Calculated properties

When TiGeSi in Fdd2 is calculated with LDA, the DOS near EF (about ±0.4 eV) is 0.360 states/eV per atom.
We ran optB88-vdW on a Ti atom occupying a Ta lattice site in 1T-tantalum(IV) selenide (under -3% of biaxial strain in the (0001) plane, 1 in 9) and found that its DOS near EF (about ±0.4 eV) is 0.462 states/eV per atom.
We ran r²SCAN on a neutral W vacancy (next to 2 Mo and 6 W) in WMo in C2/m (24-atom cell) and found that its DOS near EF (about ±0.4 eV) is 0.539 states/eV per atom.
We ran TPSS on a P atom occupying a C lattice site (next to 6 Zr) in Nb2Zr4C3N3 in P-3m1 (16.7% P) and found that its DOS near EF (about ±0.4 eV) is 0.317 states/eV per atom.
We ran r²SCAN on a neutral Si monovacancy (site 3 of 4) in Si4CGe3 in R3m (32-atom cell) and found that its DOS near EF (about ±0.4 eV) is 0.179 states/eV per atom.
When TiTaC2 in R-3m is calculated with r²SCAN, the DOS near EF (about ±0.4 eV) is 0.272 states/eV per atom.
When a Zn atom occupying a Ca lattice site in CaPd5Se in P4/mmm (1 in 4) is calculated with r²SCAN, the DOS near EF (about ±0.4 eV) is 0.363 states/eV per atom.
We ran r²SCAN on cubic zirconium(IV) carbide and found that its DOS near EF (about ±0.4 eV) is 0.138 states/eV per atom.
We ran PBE+D3(BJ) on hexagonal antiperovskite Ba3NaN and found that its DOS near EF (about ±0.4 eV) is 0.776 states/eV per atom.
We ran r²SCAN on a neutral Si monovacancy (next to 4 Hf, 2 Pt and 4 Si) in PtHfSi2 in Pmc2_1 (32-atom cell) and found that its DOS near EF (about ±0.4 eV) is 0.443 states/eV per atom.
We ran vdW-DF-C09 on a neutral Mo-on-Ta antisite in TaMoS3Se in P3m1 (24-atom cell) and found that its DOS near EF (about ±0.4 eV) is 0.298 states/eV per atom.
When a Cd atom occupying a Sb lattice site in GST-124 (GeSb2Te4) in R-3m (1 in 8) is calculated with GGA-PBEsol, the DOS near EF (about ±0.4 eV) is 0.425 states/eV per atom.
When B substituting for N (site 1 of 3) in Hf4N3 in R3m (8.33% B) is calculated with GGA-PBE (remark: doubtful: the average over energy may be far from the value at the Fermi level itself, and can even change the other way), the DOS near EF (about ±0.4 eV) is 0.446 states/eV per atom.
We ran GGA-PBEsol on a neutral S monovacancy (next to 1 Nb and 2 W) in a sheet of W2NbS6 (27-atom cell) and found that its DOS near EF (about ±0.4 eV) is 0.417 states/eV per atom.
When neutral antisite Pd on the Pb sublattice in Pd3Pb2As in R-3m (24-atom cell) is calculated with GGA-PBE, the DOS near EF (about ±0.4 eV) is 0.478 states/eV per atom.
When an In atom occupying a Pt lattice site in PtTaSe4 in P-3m1 (1 in 4) is calculated with r²SCAN, the DOS near EF (about ±0.4 eV) is 0.448 states/eV per atom.
When a Ga atom occupying an Au lattice site in AuPdTi2 in Pmm2 (25% Ga) is calculated with GGA-PBEsol, the DOS near EF (about ±0.4 eV) is 1.076 states/eV per atom.
We ran vdW-DF-C09 on θ-CuAl2 and found that its DOS near EF (about ±0.4 eV) is 0.341 states/eV per atom.
We ran TPSS on a Li atom occupying an Ag lattice site in argentic oxide (AgO) in P4_2/mmc (25% Li) (remark: doubtful: the average over energy may be far from the value at the Fermi level itself, and can even change the other way) and found that its DOS near EF (about ±0.4 eV) is 0.340 states/eV per atom.
We ran LDA on a neutral Ti vacancy in TiSSe in P3m1 (27-atom cell) and found that its DOS near EF (about ±0.4 eV) is 0.345 states/eV per atom.
We ran LDA on a neutral Ag vacancy in Au3AgIn in P3m1 (30-atom cell) and found that its DOS near EF (about ±0.4 eV) is 0.306 states/eV per atom.
We ran GGA-PBE on a vanadium atom occupying a Zr lattice site in AuBe5-type Ni5Zr (1 in 4) (remark: doubtful) and found that its DOS near EF (about ±0.4 eV) is 1.157 states/eV per atom and its cell spin magnetic moment is 0.098 μ_B.
We ran WC on a neutral Li monovacancy (site 2 of 6) in MgLi11 in P-6m2 (48-atom cell) and found that its DOS near EF (about ±0.4 eV) is 0.458 states/eV per atom.
We ran GGA-PBEsol on B substituting for N (next to 6 Zr) in Zr2NbN3 in P-3m1 (1 in 12) and found that its DOS near EF (about ±0.4 eV) is 0.344 states/eV per atom.